At the r²SCAN+D3(BJ) level, Ga2Na2SSe3 [C2] shows an effective mass of electrons of 0.26 m_e.
At the LDA level, InGaSeTe [P3m1] shows a bulk modulus B0 of 30 GPa.
According to SG4, TaVW2 [P2/m] has an enthalpy of formation of -0.04 eV per atom.
At the r²SCAN level, MgAl2O4 (magnesium aluminate) [Cmcm] (+1.5% uniaxial strain parallel to [100]) shows an energy relative to the unstrained structure of 2.843 meV per atom and a uniaxial normal stress (compression negative) of 7.026 GPa.